r²SCAN ΔSCF on r²SCAN+rVV10 geometries predicts that a surface Ti atom (bonded to 5 O, and to N of the adsorbate; 1.4 Å below the adsorbate-free surface's top heavy atom) beside intact adsorbed HfCp(NMe2)3 on hydroxylated anatase TiO2(001), with 4.7 terminal OH per nm² (coverage 0.78 per nm²) (remark: its lab check passed, but had no case like this; the real surface's full reconstruction is left out; at best metastable, as a reacted form is lower; less sure, as electrons probably drifted into a level that the hole pulls down; less sure for a transition metal in a compound) has a Ti 2p3/2 core-level shift with respect to the substrate line of -0.34 eV and a core-hole screening contribution to the Ti 2p3/2 BE shift relative to the substrate signal of -0.12 eV.
RPBE ΔSCF on r²SCAN+rVV10 geometries predicts that a surface Ti atom (bonded to 8 Si, and to Cl of the adsorbate; level with the adsorbate-free surface's top heavy atom; one of 2 alike) beside reacted SiMe2Cl2 (split into C2H6ClSi (on Si and Ti) and Cl (on Ti)) on clean C54-TiSi2(001) (coverage 0.64 per nm²) (remark: its lab check passed, but had no case like this; the thin slab distorts; the surface is metastable, as it has a lower form; other products may be lower) has a Ti 2p3/2 core-level shift with respect to the substrate line of 0.57 eV.
r²SCAN ΔSCF on r²SCAN+rVV10 geometries predicts that a surface Ti atom (bonded to 3 O and H, and to Cl of the adsorbate; 0.6 Å above the adsorbate-free surface's top heavy atom) beside intact adsorbed TaCl5 on TiN(111), with a full layer of O in the places of the next N, and H on one O in three (coverage 1.08 per nm²) (remark: its lab check passed, but had no case like this; an idealized termination; a bond of the surface opens) has a Ti 2p3/2 core-level shift with respect to the substrate line of 1.15 eV, an initial-state part of BE(Ti 2p3/2) − BE(substrate Ti 2p3/2) of 1.28 eV and a core-hole screening contribution to the Ti 2p3/2 BE shift relative to the substrate signal of -0.13 eV.
PBEsol ΔSCF on r²SCAN+rVV10 geometries predicts that a Ti atom (bonded to 4 N, and to Cu of the surface) of intact adsorbed Ti(NMe2)4 on pristine Cu(111) (coverage 0.67 per nm²) (remark: not checked against measurements; less sure for a transition metal in a compound) has a core-level Ti 2p3/2 binding-energy shift (relative to Ti bonded to 4 N in gaseous Ti(NMe2)4, after adding the adsorbate-free surface's work function) of -0.05 eV.